First-principles data

According to r²SCAN, K3TlAl4Te8 (Cc) has an energy above competing phases of 3 meV/atom.

At the r²SCAN+rVV10 level, PtBi2 (Fm-3m) shows an energy above competing phases of 70 meV/atom.

At the r²SCAN+rVV10 level, Li2IrTlH6 (R-3) shows an energy above competing phases of 43 meV/atom.

At the r²SCAN level, Cs3PO4 (tricesium phosphate) (Imm2, no. 44) shows an energy above competing phases of 31 meV/atom.